Computed values

Within rVV10, CO₂ (carbon dioxide) (Pbcn, orthorhombic) (-2.25% biaxial strain in the (100) plane, other dimensions held) is found to have an electron effective mass of 0.72 m_e.
HfMoWN₃ (Imm2, orthorhombic) was studied in r2SCAN, where its density of states N(E) averaged over approximately EF ± 0.2 eV equals 0.502 states/eV per atom.
CaCuBi (F-43m) was studied in SOGGA, where its softest optical mode frequency at q = 0 (negative if unstable) equals 130.9 cm⁻¹.
SrMg2Hg6 (Immm) was studied in r2SCAN, where its length of lattice vector a equals 3.873 angstrom, its lattice parameter b equals 8.317 angstrom, its c equals 13.93 angstrom, its calculated density equals 9.916 g/cm3, its ⟨dNN⟩ equals 2.928 angstrom and its shortest center-to-vertex distance in the Hg coordination polyhedron equals 2.848 angstrom.
Within mBEEF, LuCoGa₅ (P4/mmm, tetragonal) is found to have a density of states N(E) averaged over approximately EF ± 0.2 eV of 0.271 states/eV per atom.
Within r2SCAN, ZrCoSi (Pnma, orthorhombic) is found to have a density of states N(E) averaged over approximately EF ± 0.4 eV of 0.655 states/eV per atom.
Within HSE06, Mn₃Ir₄Ga (Pmmm, orthorhombic) (-0.8% biaxial strain in the (001) plane) is found to have a calculated Eg of 0.00 eV.
Ta3Mn2Pd (P4/mmm) was studied in WC, where its density of states N(E) averaged over approximately EF ± 0.2 eV equals 0.486 states/eV per atom.